Task: estimate the r2SCAN+rVV10 result for GaN in the NaCl (B1) structure containing 8.33% iron on the metal sites (zero external stress, random alloy modelled by one Ga44Fe4N48 SQS) (remark: this method missed its lab check; an electronic state is unsure).
Answer: energy relative to the wurtzite phase 823.8 meV per formula unit

Q: What does DD-PBE0 on HSE06 geometries give for the W_Hf–H_i center in monoclinic hafnia (P2_1/c) (charge -1, spin 1, about C1 symmetry, nucleus: W with 1 H at 1.64 Å and 7 O at 2.01 to 2.67 Å, part of the defect and with the most spin) (remark: transition-metal guests' couplings missed their lab check; much of the isotropic part may be the PAW potential's error; the PAW potential made test molecules' isotropic parts too large; the orbital term is left out, and may be large; the isotropic part lacks core polarization)?
A: The isotropic ¹⁸³W hyperfine coupling a is -181 MHz.